formula  space group  case  theory  remark  result
(112̄0)-oriented As1 Au1 Sr1 surface  P6̄m2, No. 187  4.4 Å thick film  MS-B86bl  -  CBM depth below vacuum 2.68 eV
CsFe2Sb2  I4/mmm  -  AM05  doubtful: the cells may differ in a second way, such as a distortion that only some of them made, so their differences needn't come from the stated change  density of states within about 0.4 eV of the Fermi energy 0.620 states/eV per atom; spin polarization near EF 14.29 %; largest local spin magnetic moment μ_spin 1.939 μB
Y2Ni3Cu  P63/mmc  neutral Cu-on-Y antisite, 36-atom cell  GGA-PBEsol  -  density of states within about 0.4 eV of the Fermi energy 0.618 states/eV per atom
Ca1 Ga1 Rh1 Y1  Amm2, No. 38  -  GGA-PBEsol  -  K0 64 GPa
Cu3 Rh3 S8  R3̄m, No. 166  neutral Rh_Cu center (4-fold site), periodic cell with 28 atoms  PBEsol+DMFT  -  largest persistent d-electron local moment in the paramagnet 0.127 μB; max. instantaneous d moment 1.320 μB
Au1 Ga1 S2  Ibam, No. 72  -  rev-vdW-DF2  -  atomic volume 21.7 Å³ per atom
(101̄0)-oriented Fe1 Mn3 surface  P6₃/mmc, No. 194  12.7 Å thick film  GGA-PBEsol  doubtful  work function Φ 4.74 eV
Ti3Pd2Al2  R-3m  -  r²SCAN  -  a-axis length 4.431 Å; lattice parameter c 19.45 Å
(010)-oriented Ca1 Ga4 surface  C2/m, No. 12  12.1 Å thick film  r2SCAN+SOC  -  work function Φ 4.00 eV
Sc4Cu2GaAl  R-3m  neutral Al vacancy, 32-atom cell, from the pure elements  HSE  doubtful: it includes the strain energy of another functional's geometry  defect formation energy 2.18 eV
Ni5 Ta1  C2/m, No. 12  -  optB88-vdW  -  calculated band-gap energy 0.00 eV
Mg1 Pb6 S6 Se2 Zn1  Imm2, No. 44  -  r²SCAN  -  harmonic mean of the directional hole effective masses 0.151 m_0
(0001)-oriented Pt6 Si1 Y2 surface  R3̄m, No. 166  17.3 Å thick film  AM05  -  work function Φ 4.74 eV
Al3 As8 Ga5  R3m, No. 160  Be_Al center (site 2 of 3), 1-in-9 replacement  r²SCAN  -  calculated width of the largest electronic gap close to EF 1.118 eV; calculated energy of the lowest unoccupied state relative to the highest occupied state 0.000 eV
N4 Nb3 Ta1  Amm2, No. 38  neutral Ta_Nb center (site 2 of 3), 24-atom host supercell, chemical potentials taken from the elemental phases  HSE  doubtful: it includes the strain energy of another functional's geometry  defect formation energy 0.02 eV
(101̄0)-oriented Al5 Ga1 surface  P3̄m1, No. 164  9.9 Å thick film  GGA-PBEsol  -  surface energy γ 1.03 J/m^2
SrCaAg  I4mm  (110) surface, 10.7 Å film  r²SCAN  -  surface energy γ 0.49 J/m^2
Fe3Al2Ge  P63/mmc  (10-10) surface, 8.4 Å film  HSEsol  -  work function Φ 4.35 eV
N1 O3 Sb1 Sr2  Cmcm, No. 63  -  HSE  -  ΔEf -1.84 eV per atom
TiNbZn2  P4/mmm  neutral Ti vacancy, 32-atom cell  HSE  -  density of states within about 0.4 eV of the Fermi energy 0.536 states/eV per atom
Al1 Co2 Ta1  Fm3̄m, No. 225  In_Ta center, 1-in-8 replacement  r²SCAN  -  density of states within about 0.4 eV of the Fermi energy 0.249 states/eV per atom; spin polarization near EF 85.53 %; total spin magnetic moment of the cell 14 μB; largest local spin magnetic moment μ_spin 1.149 μB
HfZr2Cr2N5  C2/m  -  GGA-PBEsol  -  ΔEf -1.31 eV per atom
Fe1 Pt2 W1  I4/mmm, No. 139  -  HSE  -  density of states within about 0.2 eV of the Fermi energy 0.399 states/eV per atom; spin polarization near EF -31.03 %; largest local spin magnetic moment μ_spin 3.228 μB
Mo2 S8 Ti1 W1  Imm2, No. 44  neutral S_Mo center, 24-atom host supercell, chemical potentials taken from the elemental phases  HSE06+D3(BJ)  doubtful: it includes the strain energy of another functional's geometry  defect formation energy 6.13 eV